{"compound": "N solute at the bcc W Σ17(530)[001] STGB", "system": "interstitial, 1.14 solute atoms per nm²", "method": "LAK + Landauer transport", "remark": "the same calculation in r2SCAN missed its lab check on pure metals' clean boundaries; may not be converged", "solute contribution to the specific grain boundary resistance [fΩ m²]": 0.050, "areal resistance [fΩ m²]": 1.82, "mean reflection coefficient for electrons [%]": 57.2, "specific Landauer conductance (per unit area) [×10¹⁵ S/m²]": 0.3148}
{"compound": "Ni at the Σ13 (320)[001] symmetric tilt grain boundary in fcc Cu", "system": "substituting for Cu, 1.45 solute atoms per nm²", "method": "PBEsol + Landauer transport", "remark": "the same calculation in r2SCAN missed its lab check on pure metals' clean boundaries; the solute hardly binds there; the solute's site lies off the boundary plane; may not be converged", "solute contribution to the specific grain boundary resistance [fΩ m²]": 0.022, "areal resistance [fΩ m²]": 0.138, "mean reflection coefficient for electrons [%]": 13.9, "specific Landauer conductance (per unit area) [×10¹⁵ S/m²]": 1.004}
{"compound": "F-doped (11-23)[1-100] symmetric tilt grain boundary in hcp Ru", "system": "substituting for Ru, 3.63 solute atoms per nm²", "method": "PBEsol + Landauer transport", "remark": "the same calculation in r2SCAN missed its lab check on pure metals' clean boundaries; the solute changed the boundary's structure; may not be converged", "solute contribution to the specific grain boundary resistance [fΩ m²]": 0.162, "areal resistance [fΩ m²]": 0.810, "mean reflection coefficient for electrons [%]": 58.4, "specific Landauer conductance (per unit area) [×10¹⁵ S/m²]": 0.7208}